Calculated properties

We ran r2SCAN+U on trigonal Ag$_3$CoCl$_8$ (P-3) and found that its density ρ is 3.78 g/cm3 and its decomposition energy (negative if stable) is 26 meV atom⁻¹.

When rhombohedral Ba$_2$Rh$_9$Zn$_2$In$_6$ (R-3m) (nonmagnetic calculation) is calculated with r2SCAN meta-GGA, the atomic volume is 19 Å^3/atom.

We ran DFT (PBE) on orthorhombic SrCaY₂O₅ (Cmcm, no. 63) and found that its density ρ is 4.74 g/cm3, its decomposition energy (negative if stable) is 21 meV atom⁻¹ and its E$_{coh}$ is 6.28 eV atom⁻¹.

When tetragonal BaCuNbSe$_4$ (I-4) is calculated with r2SCAN+rVV10, the magnetic moment per atom is 0.0 μB/atom.

We ran r2SCAN+rVV10 on NaSbBr6 (P42/m) and found that its density ρ is 4.20 g/cm3, its decomposition energy (negative if stable) is -21 meV atom⁻¹ and its E$_{coh}$ is 2.41 eV atom⁻¹.

When monoclinic Li$_8$V$_9$O$_{12}$(AsO$_4$)$_7$ (Pm) is calculated with r2SCAN+U, the formation energy per atom is -2.1 eV atom⁻¹.

When Sr2FeSnO6 (P4/mmm) is calculated with r2SCAN meta-GGA, the formation energy per atom is -2.3 eV atom⁻¹.

We ran r2SCAN meta-GGA on tetragonal Mn$_2$Fe$_2$Co$_3$Ni (P4/mmm) and found that its largest atomic magnetic moment is 3.54 μ_B, its μ$_{0M}$ is 2.35 T, its magnitude of the spin polarization at the Fermi level is 80 % and its E(lowest non-FM order) − E(FM) is 58 meV per magnetic atom.